First-principles data

antipolar orthorhombic (Pbca) ZrO2 with Si on 6.25% of the cation sites and Ce on 6.25% of the cation sites, stress-free, one quasi-random Zr28Si2Ce2O64 cell
functional: r2SCAN+rVV10
remark: not checked against measurements
calculated energy band gap (counting any defect levels): 2.19 eV

antipolar Pbca phase of Hf0.5Zr0.5O2 with Al and Mo substituted on 12.5% and 6.25% of the cation sites, respectively, cell and ions relaxed to zero stress, single Hf13Zr13Al4Mo2O64 SQS cell
functional: HSE06 on r2SCAN+rVV10 geometries
remark: not checked against measurements
calculated energy band gap (counting any defect levels): 3.15 eV

anatase-phase TiO2 in which carbon replaces 1 of the titanium atoms in 16 formula units, unstressed P1 phase
functional: HSE06 on r2SCAN+rVV10 geometries
remark: not checked against measurements
calculated energy band gap: 3.68 eV

Al,Sc-codoped t-HfO2 (P42/nmc) with 3.12% Al and 3.12% Sc on the cation sublattice and 1.56% of O sites vacant for charge compensation, cell and ions relaxed to zero stress, single Hf30AlScO63 SQS cell
functional: hybrid DFT (HSE06)
remark: not checked against measurements; the tetragonal cell is distorted, and is tetragonal only on average
calculated energy band gap (counting any defect levels): 6.05 eV

rock-salt MgO:Nb,Li with 1 Nb_Mg and 3 Li_Mg in 16 formula units, lowest-energy configuration found, zero stress, space group Fmm2
functional: DD-PBE0 on r2SCAN+rVV10 geometries
remark: not checked against measurements
calculated energy band gap: 5.79 eV

Ba-doped Sr5Ti4O13 (Ruddlesden-Popper phase, 2 Sr replaced per 2 formula units), most stable configuration found, cell and ions fully relaxed, Cm symmetry
functional: HSE06 on r2SCAN+rVV10 geometries
remark: not checked against measurements
calculated energy band gap: 3.23 eV

(Ba, Nb) co-doped monoclinic ZrO2 (P21/c) with 6.25% Ba and 12.5% Nb on the cation sites, cell and ions relaxed to zero stress, single Zr26Nb4Ba2O64 SQS cell
functional: DFT (LDA)
remark: not checked against measurements
calculated energy band gap (counting any defect levels): 2.74 eV

perovskite BaTiO3 with 4 Y for Ba and 4 Al for Ti in 8 formula units, one quasi-random cell, stress-free, space group P1
functional: DD-PBE0 on r2SCAN+rVV10 geometries
remark: not checked against measurements
calculated energy band gap: 4.22 eV